Calculated properties

AgCu$_5$BaP$_2$ (space group P4/mmm) by r2SCAN -> electrons per atom (filled shells, Ba 5p) 6.0, band centre from the Fermi level (filled shells, Ba 5p) -13.87 eV, electrons per atom (filled shells, Cu 3d) 9.8, band centre from the Fermi level (filled shells, Cu 3d) -3.10 eV, electrons per atom (filled shells, Ag 4d) 9.9, band centre from the Fermi level (filled shells, Ag 4d) -5.10 eV
CsPbI2Cl (space group P4/mmm) by r2SCAN+rVV10 -> electrons per atom (filled shells, Cs 5p) 6.0, band centre from the valence band top (filled shells, Cs 5p) -8.53 eV, electrons per atom (filled shells, Pb 6s) 1.9, band centre from the valence band top (filled shells, Pb 6s) -7.33 eV, electrons per atom (filled shells, Pb 6p) 1.5, electrons per atom (filled shells, I 5p) 5.4
GaWMn$_2$ (space group Fm-3m) by r2SCAN -> electrons per atom (filled shells, Mn 3d) 5.7, band centre from the Fermi level (filled shells, Mn 3d) -2.90 eV, electrons per atom (filled shells, W 5d) 5.1, band centre from the Fermi level (filled shells, W 5d) -2.93 eV, electrons per atom (filled shells, Ga 4s) 1.2, band centre from the Fermi level (filled shells, Ga 4s) -7.96 eV
GaRh$_2$Sc$_4$ (space group R-3m) by r2SCAN -> electrons per atom (filled shells, Ga 4p) 2.8, band centre from the Fermi level (filled shells, Ga 4p) -2.37 eV
SnZr$_4$S$_8$ (space group R-3m) by r2SCAN -> electrons per atom (filled shells, Zr 4d) 2.7, electrons per atom (filled shells, Sn 5s) 1.9, band centre from the Fermi level (filled shells, Sn 5s) -6.52 eV, electrons per atom (filled shells, Sn 5p) 1.4, electrons per atom (filled shells, S 3p) 4.6, band centre from the Fermi level (filled shells, S 3p) -4.05 eV
PtNi$_3$V (space group Cm) by r2SCAN -> electrons per atom (filled shells, V 3d) 3.9, band centre from the Fermi level (filled shells, V 3d) -2.38 eV, electrons per atom (filled shells, Ni 3d) 8.8, band centre from the Fermi level (filled shells, Ni 3d) -2.04 eV, electrons per atom (filled shells, Pt 5d) 8.9, band centre from the Fermi level (filled shells, Pt 5d) -4.32 eV
ZrNpS$_4$ (space group C2/m) by r2SCAN+rVV10 -> electrons per atom (filled shells, Np 6d) 2.3, electrons per atom (filled shells, Np 5f) 3.9, band centre from the valence band top (filled shells, Np 5f) -0.60 eV, electrons per atom (filled shells, Zr 4d) 2.5, electrons per atom (filled shells, S 3p) 4.5, band centre from the valence band top (filled shells, S 3p) -2.14 eV
MgBa$_3$Ge$_2$ (space group Ibam) by r2SCAN -> electrons per atom (filled shells, Ba 5p) 6.0, band centre from the valence band top (filled shells, Ba 5p) -14.00 eV, electrons per atom (filled shells, Ge 4s) 1.7, band centre from the valence band top (filled shells, Ge 4s) -7.34 eV, electrons per atom (filled shells, Ge 4p) 4.4, band centre from the valence band top (filled shells, Ge 4p) -1.10 eV
benitoite-type BaSnSi3O9 by r2SCAN -> electrons per atom (filled shells, Si 3p) 0.9, band centre from the valence band top (filled shells, Si 3p) -4.33 eV, electrons per atom (filled shells, O 2p) 5.2, band centre from the valence band top (filled shells, O 2p) -2.56 eV
HfZrMoCu (space group F-43m) by r2SCAN -> electrons per atom (filled shells, Hf 5d) 3.0, band centre from the Fermi level (filled shells, Hf 5d) -2.05 eV, electrons per atom (filled shells, Zr 4d) 3.1, band centre from the Fermi level (filled shells, Zr 4d) -2.08 eV, electrons per atom (filled shells, Mo 4d) 5.6, band centre from the Fermi level (filled shells, Mo 4d) -1.57 eV
BiSnAu$_4$La$_2$ (space group P-3m1) by r2SCAN -> electrons per atom (filled shells, Sn 5s) 1.5, band centre from the Fermi level (filled shells, Sn 5s) -7.16 eV, electrons per atom (filled shells, Sn 5p) 3.0, band centre from the Fermi level (filled shells, Sn 5p) -2.48 eV, electrons per atom (filled shells, Bi 6s) 1.8, band centre from the Fermi level (filled shells, Bi 6s) -10.91 eV
LiCu2F6 (space group P42/mnm) by r2SCAN -> electrons per atom (filled shells, Cu 3d) 8.9, band centre from the valence band top (filled shells, Cu 3d) -3.38 eV, electrons per atom (filled shells, F 2p) 5.7, band centre from the valence band top (filled shells, F 2p) -3.90 eV
Ga$_{16}$Pd$_3$Sc$_4$ (space group P4/mmm) by r2SCAN -> electrons per atom (filled shells, Ga 4p) 2.1, band centre from the Fermi level (filled shells, Ga 4p) -4.06 eV
MoSn$_3$F$_9$ (space group Cc) by r2SCAN+U -> electrons per atom (filled shells, F 2p) 5.6, band centre from the valence band top (filled shells, F 2p) -4.46 eV
Ga$_2$Co$_3$Tb (space group P6/mmm) by r2SCAN -> electrons per atom (filled shells, Tb 5d) 2.3, band centre from the Fermi level (filled shells, Tb 5d) -2.79 eV, electrons per atom (filled shells, Co 3d) 7.8, band centre from the Fermi level (filled shells, Co 3d) -2.36 eV, electrons per atom (filled shells, Ga 4s) 1.1, band centre from the Fermi level (filled shells, Ga 4s) -7.34 eV
C12H21F2NO3S (space group P21) by r2SCAN+rVV10 -> electrons per atom (filled shells, C 2p) 2.8, band centre from the valence band top (filled shells, C 2p) -4.71 eV, electrons per atom (filled shells, H 1s) 0.7, band centre from the valence band top (filled shells, H 1s) -4.82 eV, electrons per atom (filled shells, O 2p) 4.6, band centre from the valence band top (filled shells, O 2p) -3.37 eV